Simulation summary

Heusler Pd2YSb by r²SCAN => states at the Fermi level per eV per atom of its element (Y 4d) 0.45, states at the Fermi level per eV per atom of its element (Pd 4d) 0.15, states at the Fermi level per eV per atom of its element (Sb 5s) 0.041, states at the Fermi level per eV per atom of its element (Sb 5p) 0.17
tetragonal Au2CuPt (P4/mmm, tetragonal) by r²SCAN => states at the Fermi level per eV per atom of its element (Pt 5d) 0.55, states at the Fermi level per eV per atom of its element (Cu 3d) 0.22, states at the Fermi level per eV per atom of its element (Au 5d) 0.20
orthorhombic Al3Ir2NiTiSc2 (Amm2, orthorhombic) by r²SCAN => states at the Fermi level per eV per atom of its element (Sc 3d) 0.50, states at the Fermi level per eV per atom of its element (Ti 3d) 0.89, states at the Fermi level per eV per atom of its element (Ni 3d) 0.39, states at the Fermi level per eV per atom of its element (Ir 5d) 0.26, states at the Fermi level per eV per atom of its element (Al 3p) 0.41
orthorhombic CrTbB4 (Pbam, orthorhombic) by r²SCAN => states at the Fermi level per eV per atom of its element (Tb 5d) 0.085, states at the Fermi level per eV per atom of its element (Cr 3d) 0.11, states at the Fermi level per eV per atom of its element (B 2p) 0.013
orthorhombic Pt8Ba2Ge (Amm2, orthorhombic) by r²SCAN => states at the Fermi level per eV per atom of its element (Ba 5d) 0.12, states at the Fermi level per eV per atom of its element (Pt 5d) 0.47, states at the Fermi level per eV per atom of its element (Ge 4s) 0.032, states at the Fermi level per eV per atom of its element (Ge 4p) 0.23
tetragonal Pd3MgB (P4/mbm, tetragonal) by r²SCAN => states at the Fermi level per eV per atom of its element (Pd 4d) 0.24, states at the Fermi level per eV per atom of its element (B 2p) 0.45
tetragonal Rh2VMg (P4/mmm, tetragonal) by r²SCAN => states at the Fermi level per eV per atom of its element (V 3d) 1.08, states at the Fermi level per eV per atom of its element (Rh 4d) 0.48
rhombohedral Mg9Y2Ca (R-3m, rhombohedral) by r²SCAN => states at the Fermi level per eV per atom of its element (Ca 3d) 0.78, states at the Fermi level per eV per atom of its element (Y 4d) 1.91
orthorhombic Fe7Ge4 (Cmcm, orthorhombic) by r²SCAN => states at the Fermi level per eV per atom of its element (Fe 3d) 0.71, states at the Fermi level per eV per atom of its element (Ge 4s) 0.017, states at the Fermi level per eV per atom of its element (Ge 4p) 0.15
tetragonal SnNi15Hf4 (P4/mmm, tetragonal) by r²SCAN => states at the Fermi level per eV per atom of its element (Hf 5d) 0.046, states at the Fermi level per eV per atom of its element (Ni 3d) 0.065, states at the Fermi level per eV per atom of its element (Sn 5s) 0.017, states at the Fermi level per eV per atom of its element (Sn 5p) 0.25
cubic GaIrFeNb (F-43m, cubic) by r²SCAN => states at the Fermi level per eV per atom of its element (Nb 4d) 0.26, states at the Fermi level per eV per atom of its element (Fe 3d) 0.55, states at the Fermi level per eV per atom of its element (Ir 5d) 0.25, states at the Fermi level per eV per atom of its element (Ga 4s) 0.013, states at the Fermi level per eV per atom of its element (Ga 4p) 0.13
hexagonal Zn6NbZr2 (P6/mmm, hexagonal) by r²SCAN => states at the Fermi level per eV per atom of its element (Zr 4d) 1.79, states at the Fermi level per eV per atom of its element (Nb 4d) 1.34, states at the Fermi level per eV per atom of its element (Zn 3d) 0.024